Computed values

With r²SCAN, we obtain for MgCu14Si (space group Amm2) an electron occupation of the 3d subshell per copper atom of 9.8, a centroid of the occupied Cu 3d PDOS (EF = 0) of -3.13 eV, an electron occupation of the 3p subshell per silicon atom of 3.6 and a centroid of the occupied Si 3p PDOS (EF = 0) of -4.41 eV.
With r2SCAN+rVV10, we obtain for ordered ScSI₀.₅Cl₀.₅ (space group No. 25) an electron occupation of the 3d subshell per scandium atom of 1.6, an electron occupation of the 3p subshell per sulfur atom of 4.8, a centre of gravity of the occupied S 3p states with respect to the top of the valence band of -2.43 eV, an electron occupation of the 5p subshell per iodine atom of 5.3, a centre of gravity of the occupied I 5p states with respect to the top of the valence band of -1.53 eV and an electron occupation of the 3p subshell per chlorine atom of 5.5.
Calculations on Al₃Au₂Ba (space group No. 63) with r²SCAN yield an electron occupation of the 5p subshell per barium atom of 5.9, a centroid of the occupied Ba 5p PDOS (EF = 0) of -14.06 eV, an electron occupation of the 5d subshell per gold atom of 9.6, a centroid of the occupied Au 5d PDOS (EF = 0) of -5.89 eV, an electron occupation of the 3p subshell per aluminum atom of 2.6 and a centroid of the occupied Al 3p PDOS (EF = 0) of -3.47 eV.
Calculations on Ca2NiPt3Ga4 (space group P-4m2) with r²SCAN yield an electron occupation of the 4p subshell per gallium atom of 2.4 and a centroid of the occupied Ga 4p PDOS (EF = 0) of -3.45 eV.
With r2SCAN+U, we obtain for CuMnO₁₂V₄ (space group No. 5) an electron occupation of the 3d subshell per copper atom of 9.1, a centre of gravity of the occupied Cu 3d states with respect to the top of the valence band of -2.80 eV, an electron occupation of the 3d subshell per manganese atom of 5.1, a centre of gravity of the occupied Mn 3d states with respect to the top of the valence band of -2.72 eV, an electron occupation of the 3d subshell per vanadium atom of 2.9 and a centre of gravity of the occupied V 3d states with respect to the top of the valence band of -4.77 eV.
With r²SCAN, we obtain for Cu₆GaPd₁₂ (space group No. 148) an electron occupation of the 4p subshell per gallium atom of 2.1 and a centroid of the occupied Ga 4p PDOS (EF = 0) of -3.90 eV.
Calculations on CoPRh (space group No. 62) with r²SCAN yield an electron occupation of the 3d subshell per cobalt atom of 7.9, a centroid of the occupied Co 3d PDOS (EF = 0) of -2.35 eV, an electron occupation of the 4d subshell per rhodium atom of 8.2, a centroid of the occupied Rh 4d PDOS (EF = 0) of -3.14 eV, an electron occupation of the 3p subshell per phosphorus atom of 3.5 and a centroid of the occupied P 3p PDOS (EF = 0) of -6.03 eV.
Calculations on Sr3Pd3Si2 (space group Pnma) with r²SCAN yield an electron occupation of the 4d subshell per palladium atom of 9.5, a centroid of the occupied Pd 4d PDOS (EF = 0) of -3.40 eV, an electron occupation of the 3p subshell per silicon atom of 3.4 and a centroid of the occupied Si 3p PDOS (EF = 0) of -2.69 eV.
With r²SCAN, we obtain for HfOSc₂Zr (space group No. 123) an electron occupation of the 3d subshell per scandium atom of 1.8, a centroid of the occupied Sc 3d PDOS (EF = 0) of -1.58 eV, an electron occupation of the 5d subshell per hafnium atom of 3.0, a centroid of the occupied Hf 5d PDOS (EF = 0) of -1.02 eV, an electron occupation of the 4d subshell per zirconium atom of 3.2 and a centroid of the occupied Zr 4d PDOS (EF = 0) of -1.31 eV.
With r2SCAN+rVV10, we obtain for La6P2SeS3 (space group C2/m) an electron occupation of the 5d subshell per lanthanum atom of 2.0, an electron occupation of the 4f subshell per lanthanum atom of 0.2, a centroid of the occupied La 4f PDOS (EF = 0) of -2.50 eV, an electron occupation of the 3p subshell per phosphorus atom of 3.7, a centroid of the occupied P 3p PDOS (EF = 0) of -2.69 eV and an electron occupation of the 4p subshell per selenium atom of 4.5.
Calculations on CuLuSb₂ (space group No. 129) with r²SCAN yield an electron occupation of the 5d subshell per lutetium atom of 2.3, a centroid of the occupied Lu 5d PDOS (EF = 0) of -3.27 eV, an electron occupation of the 4f subshell per lutetium atom of 14, a centroid of the occupied Lu 4f PDOS (EF = 0) of -5.70 eV, an electron occupation of the 3d subshell per copper atom of 9.8 and a centroid of the occupied Cu 3d PDOS (EF = 0) of -3.30 eV.
Calculations on C₂CsO₆Pr (space group No. 2) with r²SCAN yield an electron occupation of the 2p subshell per oxygen atom of 4.7 and a centre of gravity of the occupied O 2p states with respect to the top of the valence band of -2.82 eV.
Calculations on In₄Ni₂Y₅ (space group No. 55) with r²SCAN yield an electron occupation of the 4d subshell per yttrium atom of 2.1, a centroid of the occupied Y 4d PDOS (EF = 0) of -2.00 eV, an electron occupation of the 3d subshell per nickel atom of 8.9, a centroid of the occupied Ni 3d PDOS (EF = 0) of -1.88 eV, an electron occupation of the 5s subshell per indium atom of 1.1 and a centroid of the occupied In 5s PDOS (EF = 0) of -5.87 eV.
With r²SCAN, we obtain for HfPdZn (space group P4/mmm) an electron occupation of the 5d subshell per hafnium atom of 3.3, a centroid of the occupied Hf 5d PDOS (EF = 0) of -2.78 eV, an electron occupation of the 4d subshell per palladium atom of 9.3, a centroid of the occupied Pd 4d PDOS (EF = 0) of -4.13 eV, an electron occupation of the 3d subshell per zinc atom of 9.9 and a centroid of the occupied Zn 3d PDOS (EF = 0) of -7.91 eV.
With r2SCAN+rVV10, we obtain for SeTeW (space group No. 187) an electron occupation of the 5d subshell per tungsten atom of 5.1, a centre of gravity of the occupied W 5d states with respect to the top of the valence band of -2.92 eV, an electron occupation of the 5s subshell per tellurium atom of 1.8, a centre of gravity of the occupied Te 5s states with respect to the top of the valence band of -11.38 eV, an electron occupation of the 5p subshell per tellurium atom of 4.1 and a centre of gravity of the occupied Te 5p states with respect to the top of the valence band of -3.31 eV.
Calculations on AgAl₄Ga (space group No. 13) with r²SCAN yield an electron occupation of the 3p subshell per aluminum atom of 2.1 and a centroid of the occupied Al 3p PDOS (EF = 0) of -4.43 eV.
Calculations on C₈H₈BF₂LiN₂O₄ (space group No. 11) with r2SCAN+rVV10 yield an electron occupation of the 2p subshell per nitrogen atom of 3.6, a centre of gravity of the occupied N 2p states with respect to the top of the valence band of -2.28 eV, an electron occupation of the 1s subshell per hydrogen atom of 0.7, a centre of gravity of the occupied H 1s states with respect to the top of the valence band of -3.98 eV, an electron occupation of the 2p subshell per fluorine atom of 5.5 and a centre of gravity of the occupied F 2p states with respect to the top of the valence band of -4.12 eV.
With r²SCAN, we obtain for Ge₅Ru₃Sm₂ (space group No. 72) an electron occupation of the 4p subshell per germanium atom of 2.7 and a centroid of the occupied Ge 4p PDOS (EF = 0) of -3.59 eV.
With r2SCAN+rVV10, we obtain for C₂₆H₂₄N₂O₆ (space group No. 2) an electron occupation of the 2p subshell per nitrogen atom of 2.3 and a centre of gravity of the occupied N 2p states with respect to the top of the valence band of -7.33 eV.
Calculations on TlIn2UI6 (space group R3) with r2SCAN+U yield an electron occupation of the 6s subshell per thallium atom of 2.0, a centre of gravity of the occupied Tl 6s states with respect to the top of the valence band of -5.09 eV, an electron occupation of the 6p subshell per thallium atom of 0.9, an electron occupation of the 5s subshell per indium atom of 2.0, a centre of gravity of the occupied In 5s states with respect to the top of the valence band of -3.24 eV and an electron occupation of the 5p subshell per indium atom of 0.9.
With r2SCAN+rVV10, we obtain for Sb₄Sn₈Te₃ (space group No. 12) an electron occupation of the 5s subshell per tin atom of 1.8, a centroid of the occupied Sn 5s PDOS (EF = 0) of -6.62 eV, an electron occupation of the 5p subshell per tin atom of 2.2, a centroid of the occupied Sn 5p PDOS (EF = 0) of -3.45 eV, an electron occupation of the 5s subshell per antimony atom of 1.6 and a centroid of the occupied Sb 5s PDOS (EF = 0) of -9.33 eV.
With r²SCAN, we obtain for In₁₂La₃Zr (space group No. 123) an electron occupation of the 5s subshell per indium atom of 1.1, a centroid of the occupied In 5s PDOS (EF = 0) of -5.25 eV, an electron occupation of the 5p subshell per indium atom of 1.8 and a centroid of the occupied In 5p PDOS (EF = 0) of -2.78 eV.
Calculations on Na₂NpSbTe₄ (space group No. 10) with r2SCAN+rVV10 yield an electron occupation of the 5s subshell per tellurium atom of 1.8, a centre of gravity of the occupied Te 5s states with respect to the top of the valence band of -10.86 eV, an electron occupation of the 5p subshell per tellurium atom of 4.6 and a centre of gravity of the occupied Te 5p states with respect to the top of the valence band of -2.31 eV.
With r²SCAN, we obtain for Ga₆PaPu (space group No. 187) an electron occupation of the 5f subshell per plutonium atom of 5.4, a centroid of the occupied Pu 5f PDOS (EF = 0) of -0.86 eV, an electron occupation of the 4s subshell per gallium atom of 1.0, a centroid of the occupied Ga 4s PDOS (EF = 0) of -6.05 eV, an electron occupation of the 4p subshell per gallium atom of 1.8 and a centroid of the occupied Ga 4p PDOS (EF = 0) of -3.22 eV.